Simulation summary

When a (001)-oriented rock salt hafnium nitride surface (9.0 Å film) is calculated with PBE, the D(E) averaged from about 0.2 eV below to about 0.2 eV above EF is 0.445 states/eV per atom.

We ran optB86b-vdW on the (100) surface of MoGe2 (Pnma) (9.5 Å film) and found that its D(E) averaged from about 0.2 eV below to about 0.2 eV above EF is 0.589 states/eV per atom.

When a sheet of ZrTiSe4 (P2/m) (1 layer) is calculated with LDA (remark: doubtful), the D(E) averaged from about 0.2 eV below to about 0.2 eV above EF is 0.168 states/eV per atom.

We ran LDA on a thin (001)-oriented layer of gadolinium nitride (about 12 Å thick) and found that its D(E) averaged from about 0.2 eV below to about 0.2 eV above EF is 0.030 states/eV per atom, its spin polarization around the Fermi energy is 47.68 % and its highest spin magnetic moment among all atomic sites is 6.810 Bohr magnetons.

When the (111) face of HfRh₃ intermetallic (Pm3̄m) (4.5 Å film) is calculated with r2SCAN, the D(E) averaged from about 0.2 eV below to about 0.2 eV above EF is 1.082 states/eV per atom.

We ran AM05 on a (001)-oriented tetragonal tungsten disilicide surface (3.9 Å film) and found that its D(E) averaged from about 0.2 eV below to about 0.2 eV above EF is 1.083 states/eV per atom.

We ran r2SCAN on 1T-platinum diselenide (P3̄m1) and found that its D(E) averaged from about 0.2 eV below to about 0.2 eV above EF is 0.195 states/eV per atom and its ⟨vF⟩ is 4.650 10⁵ m/s.

We ran PBE+D3(BJ) on a sheet of ZrSe3 (P21/m) (2 layers) (remark: doubtful) and found that its D(E) averaged from about 0.2 eV below to about 0.2 eV above EF is 0.095 states/eV per atom.

When the (110) face of niobium tungsten carbide NbWC₂ (P4/mmm) (4.4 Å film) is calculated with PBE, the D(E) averaged from about 0.2 eV below to about 0.2 eV above EF is 0.551 states/eV per atom.

When the (010) face of Fe₂Ni₃Al₅ intermetallic (C2/m) (5.9 Å film) is calculated with PBEsol (remark: doubtful), the D(E) averaged from about 0.2 eV below to about 0.2 eV above EF is 0.860 states/eV per atom.

When GeSiC (C2/m) is calculated with r2SCAN, the D(E) averaged from about 0.2 eV below to about 0.2 eV above EF is 0.051 states/eV per atom.

We ran WC on a (001)-oriented palladium monosilicide surface (P2₁3) (7.3 Å film) and found that its D(E) averaged from about 0.2 eV below to about 0.2 eV above EF is 0.335 states/eV per atom.